Calculated properties

Formula & Space group & Theory & Calculated Eg^dir [eV] \\
\hline
RbAlMo2O8 & C2/m & DFT (r2SCAN) & 4.35 \\
lithium osmium oxide Li2OsO5 & C2, no. 5 & hybrid DFT (HSE06) & 3.08 \\
rhombohedral lead scandium tantalate & - & DFT (r2SCAN) & 3.49 \\
lithium magnesium borate & C2/c, no. 15 & DFT (r2SCAN) & 5.63 \\
magnesium cobalt oxide Mg3Co2O6 & C2/m, no. 12 & hybrid DFT (HSE06) & 4.01 \\
lead hafnium oxide PbHfO4 & I4_1/a, no. 88 & hybrid DFT (HSE06) & 2.90 \\
cesium magnesium indium fluoride CsMgInF6 & Imma, no. 74 & hybrid DFT (HSE06) & 7.02 \\
Cs2AgSbCl6 double perovskite & Fm-3m & hybrid DFT (HSE06) & 3.26 \\
Ba3In2O5Cl2 & I4/mmm, no. 139 & hybrid DFT (HSE06) & 3.85 \\
Ta-Ru-Pt-Sn compound Ta2RuPtSn2 & P-4m2, no. 115 & DFT-PBE & 1.02 \\
HfNH & R-3m, no. 166 & hybrid DFT (HSE06) & 3.02 \\
ZrSi2N4 & P-3m1, no. 164 & hybrid DFT (HSE06) & 2.30 \\